Calculated properties

When PbSn2Se3 (P-3m1) is calculated with HSE06, the E_f is -0.46 eV atom⁻¹.

When ordered Hg0.5Cd0.5Se0.5Te0.5 (R3m, no. 160) (using the HgZnSeTe cell parameters) is calculated with PBEsol (remark: without LO-TO splitting), the maximum zone-center phonon frequency (no LO-TO splitting) is 208 1/cm.

When Pb2YSbO6 (Fm-3m, no. 225) is calculated with HSE06 (remark: doubtful: the k-mesh, or the interpolation on it, may be too coarse), the strong-absorption onset (α = 10 μm⁻¹) is 4.339 eV.

When BaSrYVO6 (I-4) is calculated with PBEsol, the E_f is -3.01 eV atom⁻¹.

We ran r2SCAN on iron (Fm-3m, no. 225) and found that its density of electronic states g(E) within roughly 0.2 eV on either side of the Fermi level is 0.815 states/eV per atom, its mean Fermi speed is 4.366 10⁵ m/s, its spin polarization P close to the Fermi level is -68.04 % and its largest single-site spin moment (m_max) is 2.874 μ_B. In experiments on Fe (γ (fcc), Fm-3m), the ordered moment is 0.7 μB (for Fe, approximate, metastable γ-Fe at low temperature).

When Ca2SrUO6 (R-3) is calculated with MACE-MPA-0 (machine-learned potential), the G_Hill is 43.27 GPa, the aggregate Young's modulus Y (VRH) is 111.9 GPa, the elastic constant C11 is 159.0 GPa, the elastic constant C12 is 71.81 GPa, the elastic constant C13 is 51.56 GPa and the elastic constant C33 is 145.3 GPa.

We ran PBEsol on Mn3Co2PtCu2 (Fmm2, no. 42) (remark: doubtful) and found that its V/N is 11.9 Å^3/atom.

We ran LDA (VWN) on EuAg (Pnma, no. 62) and found that its density of electronic states g(E) within roughly 0.4 eV on either side of the Fermi level is 3.086 states/eV per atom, its spin polarization P close to the Fermi level is 83.08 % and its largest single-site spin moment (m_max) is 6.793 μ_B.

When ordered Cd0.5Hg0.5S0.5Se0.5 (P3m1, no. 156) ((0001)-plane biaxial strain: -0.8%) is calculated with Stillinger-Weber (force field), the wavenumber of the lowest-lying optical phonon at the Brillouin zone centre (negative if imaginary) is 67.93 1/cm.

When PbMnWO6 (P312) is calculated with MACE-MPA-0 (machine-learned potential), the wavenumber of the lowest-lying optical phonon at the Brillouin zone centre (negative if imaginary) is 63.59 1/cm.

When GdCu2Al3 (P6/mmm, no. 191) is calculated with PET-OMat-S (machine-learned potential), the bulk modulus is 93 GPa.

When Cs2LiVI6 (P-3m1) (+1% uniaxial strain along [0001]) is calculated with vdW-DF2, the V/N is 42.2 Å^3/atom.